First-principles data

Q: What does DFT-PBEsol give for Bi3In3Ni4 (space group Pm)?
A: The bulk modulus is 82 GPa.

Task: estimate the MACE-MPA-0 (machine-learned potential) result for FeNb2O6 (space group C2/m).
Answer: bulk modulus 97 GPa

Q: What does rVV10 give for GaNi5Se2 (space group I4/mmm)?
A: The bulk modulus is 59 GPa.

Task: estimate the PET-OMat-S (machine-learned potential) result for Mg5Rh6Te (space group Cmmm).
Answer: bulk modulus 122 GPa